First-principles data

crystal & space group & case & theory & remark & result \\
\hline
Gd2ZnTiO6 & P21/c & - & r2SCAN+U+rVV10 & - & formation energy -3.31 eV per atom \\
Mg$_2$AsN$_3$ & Cmc2$_1$, no. 36 & neutral N vacancy, N-rich conditions & r2SCAN & - & formation energy 2.31 eV \\
Cu$_2$AgSbSe$_4$ & I-42m, no. 121 & - & HSE06 & - & volume 24.5 Å³ per atom \\
Mn$_3$ReNb$_2$ & P6$_3$/mmc, no. 194 & - & r2SCAN & - & formation energy -0.12 eV per atom \\
Ta$_2$PrN$_4$ & Cmcm, no. 63 & neutral N vacancy, N-rich conditions & r2SCAN & - & formation energy 2.73 eV \\
Hf$_2$CuTlSe$_5$ & Cmcm, no. 63 & - & r2SCAN+rVV10 & - & density 7.67 g/cm³; energy above competing phases -3 meV/atom; cohesive energy 4.89 eV/atom \\
Cu$_7$Nb$_6$ & R-3m, no. 166 & (10-14) face & r2SCAN & - & surface energy 2.31 J/m² \\
InPt$_8$Ac$_3$ & R3m, no. 160 & - & r2SCAN & - & net magnetic moment 0.00 μB per atom \\
ZrIn & P4/mmm & - & r2SCAN & - & net magnetic moment 0.00 μB per atom \\
Mn$_2$TcC & Pnma, no. 62 & (110) face & RPBE & on (110), next to Mn and Tc & energy of N2's fragments side by side in RPBE -1.59 eV \\
HfRh & Pm-3m & (221) surface & r2SCAN+rVV10 & - & surface energy 2.10 J/m² \\
Pb2IBrF2 & P4mm & - & optB86b-vdW & - & formation energy -1.65 eV per atom \\
SbAsS$_3$ & Pnma, no. 62 & substitutional Cd impurity at the As site & r2SCAN+rVV10, against HSE06's band edges & - & defect's donor level, below the conduction-band bottom 1.57 eV; defect's acceptor level, above the valence-band top 0.33 eV; defect's deepest level, from the nearer band edge 0.33 eV \\
CoFe$_2$Lu & R-3m, no. 166 & (01-12) face, slab: large & r2SCAN & - & adsorption energy of H2O by r2SCAN -1.14 eV; adsorption energy of NH3 by r2SCAN -1.23 eV; adsorption energy of H2O less that of NH3 by r2SCAN 0.094 eV \\
Pt$_8$MgCa$_3$ & R3m, no. 160 & - & r2SCAN & - & formation energy -0.93 eV per atom \\
YPS & Pnma, no. 62 & (001) face & r2SCAN & - & adsorption energy of whole H2 in r2SCAN -0.08 eV \\
HgCu$_2$GeTeS$_3$ & Cm, no. 8 & substitutional Co impurity at the Cu site & the study of a defect (r2SCAN, against HSE06's band edges) & - & defect's formation energy in mid-gap, under the growth that favours it 0.47 eV \\
ZnGa3ON3 & P1 & - & r2SCAN+rVV10 & - & volume 11.4 Å³ per atom \\
KAg3Te2 & C2/m & - & HSE06 & - & calculated band gap 0.89 eV \\
elpasolite YLiCs$_2$Cl$_6$ & Fm-3m, no. 225 & - & an optimally tuned hybrid (PBE-based, with a spin-orbit correction) & - & calculated excess of the least direct gap over the band gap, by the optimally tuned hybrid 0.00 eV \\
Ga$_2$CoGd & Cmmm, no. 65 & - & BEEF-vdW & - & density 7.89 g/cm³; energy above competing phases -30 meV/atom; states at Fermi level 0.82 per eV per atom \\
InBiBa$_2$S$_5$ & Cmc2$_1$, no. 36 & - & HSE06 with spin-orbit coupling & - & excess of the least direct gap over the band gap by HSE06 with spin-orbit coupling 0.44 eV; narrowing of HSE06's band gap by spin-orbit coupling 0.22 eV \\
BiSnCdAs & R3m, no. 160 & (01-12) face & RPBE & - & surface energy 0.07 J/m² \\
Zr$_6$N$_5$ & C2/m, no. 12 & - & r2SCAN, at 300 K with vibrations & - & volume at 300 K with vibrations by r2SCAN 13.32 Å³ per atom \\
Cu7PdP8N16 & I-4 & - & B3LYP & - & net magnetic moment 0.00 μB per atom \\
TaAlO$_4$ & C2/m, no. 12 & start: r²SCAN & G0W0@r2SCAN & - & least direct gap by G0W0 from r2SCAN 7.02 eV; excess of the least direct gap over the band gap by G0W0 from r2SCAN 0.31 eV \\
Al$_2$Mo & Cmcm, no. 63 & (010) face & RPA, on RPBE's structures & - & adsorption energy of CO in the RPA -1.59 eV \\
RbLi2AsSe4 & I-42m & - & r2SCAN+rVV10 & - & volume 26.4 Å³ per atom \\
Bi2(SeO3)2(SeO4) & C2/c & - & r2SCAN & - & formation energy -1.01 eV per atom \\
Hf3Si2 & P4/mbm & (211) surface & r2SCAN & on (211), next to Hf & energy of H2's fragments side by side in r2SCAN -2.20 eV \\
Hf$_4$BeSr$_{23}$O$_{32}$ & Cmmm, no. 65 & - & HSE06 & - & calculated band gap 4.38 eV \\
V$_2$Nb$_2$C$_3$ & C2/m, no. 12 & neutral Nb vacancy & r2SCAN with the RPA's correction & - & energy of a vacancy of Nb with the RPA's correction 5.32 eV \\